Simulation summary

GeS₂Se₂Sn (P2₁/m), nanosheet, 1 layer by rev-vdW-DF2 → harmonic mean of the directional hole effective masses 0.487 m_0
Ga₂STe (P3̄m1) by rev-vdW-DF2 → harmonic mean of the directional hole effective masses 0.262 m_0
MgPb₃S₅Sn (R3m) by SCAN → harmonic mean of the directional hole effective masses 0.182 m_0
Al₃As₂GaPSb (Amm2) by vdW-DF3-opt2 → harmonic mean of the directional hole effective masses 0.161 m_0
F₂O₆P₂Ti (P3̄m1) by LDA (remark: doubtful) → harmonic mean of the directional hole effective masses 1.897 m_0
MgZn2NiO4 (Cmmm) by r²SCAN → harmonic mean of the directional hole effective masses 1.082 m_0, isotropic shear modulus μ (Hill approximation) 95.09 GPa, E_Hill 244.7 GPa, largest on-site spin moment 1.682 Bohr magnetons, ΔH_mix relative to Mg₃NiO₄ (Cmmm) and Zn₃NiO₄ (Cmmm) 2.022 meV per atom, VRH Poisson's ratio 0.287
NaRbSe (P4/nmm) by PBEsol → harmonic mean of the directional hole effective masses 1.115 m_0, isotropic shear modulus μ (Hill approximation) 11.29 GPa, E_Hill 28.77 GPa, elastic stiffness coefficient c11 39.46 GPa, elastic stiffness coefficient c12 7.25 GPa
IrPTe (P2₁3) by SG4 → harmonic mean of the directional hole effective masses 0.332 m_0